Simulation summary

Crystal  Space group  System  Method  Result
NbAu2  P6/mmm, no. 191  at a pressure of 8 GPa  PBEsol  softest optical mode frequency at q = 0 (negative if unstable) 58.77 1/cm
Sr2SbCl  R-3m, no. 166  -  BEEF-vdW  softest optical mode frequency at q = 0 (negative if unstable) 55.84 1/cm
AgSi  Immm  -  r²SCAN  softest optical mode frequency at q = 0 (negative if unstable) 30.44 1/cm
TiPt2S3Se3  Cm  on the lattice of HfPt2S3Se3  rVV10  softest optical mode frequency at q = 0 (negative if unstable) -38.99 1/cm
CaLaAgS3  P21/m, no. 11  -  r²SCAN  softest optical mode frequency at q = 0 (negative if unstable) 53.16 1/cm; mean κ_lat (T = 300 K) 1.575 W/m·K; average lattice thermal conductivity of the isotopically pure crystal at 300 K 1.579 W/m·K
Ag3VTe4  P-43m  +1% biaxial strain in the (110) plane  HSE06  softest optical mode frequency at q = 0 (negative if unstable) 34.25 1/cm
ordered In0.2Ga0.2Al0.6N  R3m, no. 160  -  r²SCAN  softest optical mode frequency at q = 0 (negative if unstable) 78.81 1/cm; mean κ_lat (T = 300 K) 83.82 W/m·K; lattice thermal conductivity perpendicular to the c axis at 300 K 110.0 W/m·K; average lattice thermal conductivity of the isotopically pure crystal at 300 K 86.22 W/m·K
MgRhCu2  I-4m2, no. 119  -  PET-OMAD-S (machine-learned potential)  softest optical mode frequency at q = 0 (negative if unstable) 149.5 1/cm
ordered Mg0.5Cd0.5O  R3m, no. 160  -  MACE-MPA-0 (machine-learned potential)  softest optical mode frequency at q = 0 (negative if unstable) 89.96 1/cm
RbInO2  R-3m  -  PBEsol  softest optical mode frequency at q = 0 (negative if unstable) 78.84 1/cm; mean clamped-ion dielectric constant 4.158; n_avg (long-wavelength limit, mean over directions) 2.039; birefringence (n_e − n_o) -0.144
PbGe4SSe4  R3m, no. 160  -  r²SCAN  softest optical mode frequency at q = 0 (negative if unstable) 30.79 1/cm
MgAg2SnS4  P-42m, no. 111  -  r²SCAN  softest optical mode frequency at q = 0 (negative if unstable) 30.19 1/cm
KAuCl2  R-3m, no. 166  -  PBEsol  softest optical mode frequency at q = 0 (negative if unstable) 79.33 1/cm; mean clamped-ion dielectric constant 2.427; n_avg (long-wavelength limit, mean over directions) 1.558; birefringence (n_e − n_o) 0.244
Y2LuAlO6  R-3, no. 148  -1% isotropic strain within the (10-10) plane  PBEsol  softest optical mode frequency at q = 0 (negative if unstable) 138.9 1/cm; mean clamped-ion dielectric constant 4.354; n_avg (long-wavelength limit, mean over directions) 2.087
Sc5Co4Ni  P4/mmm, no. 123  uniaxial strain ε = +2.4% along [100]  SevenNet-l3i5 (machine-learned potential)  softest optical mode frequency at q = 0 (negative if unstable) 45.14 1/cm
FeAl  Imma  +1% biaxial strain in the (001) plane  r²SCAN  softest optical mode frequency at q = 0 (negative if unstable) 107.2 1/cm